Simulation summary

At the r²SCAN-D4//ωB97X-D3(BJ) level, the reactant complex of the gas-phase reaction Hf(CH3O)(MeCp)2(CH3) + B(OH)(OSiH3)2 → Hf(OB(OSiH3)2)(CH3O)(MeCp)(CH3) + MeCpH (singlet; second reactant: a molecular model of boron's hydroxyl; surface modeled: silica; MeCpH: 1-methylcyclopentadiene) (remark: not checked against measurements) shows an enthalpy at 298 K relative to the separated reactants of -57.4 kJ/mol. At the PW6B95-D3(BJ)//ωB97X-D3(BJ) level, an intermediate of the gas-phase reaction HfCpCl3 + SiH3OSiOSiH3 → Hf(SiCl(OSiH3)2)CpCl2 (singlet, with both the old and the new bonds; second reactant: a molecular model of a twofold Si, which is a silylene; surface modeled: silica) (remark: not checked against measurements) shows an enthalpy at 298 K relative to the separated reactants of -86.9 kJ/mol. According to PW6B95-D3(BJ)//ωB97X-D3(BJ), the post-reaction complex of the abstraction RhCl(PF3)2 + SiH3 → Rh(PF3)2 + SiH3Cl in the gas phase (2S+1 = 2) (remark: not checked against measurements) has an enthalpy at 298 K relative to the separated reactants of -181.4 kJ/mol. According to PBE0-D3(BJ)//ωB97X-D3(BJ), the product complex of the gas-phase protolysis Pt(acac)2 + HCl → Pt(acac)Cl + Hacac (singlet; Hacac: acetylacetone (enol), acac: acetylacetonate) (remark: not checked against measurements) has an enthalpy at 298 K relative to the separated reactants of -60.3 kJ/mol.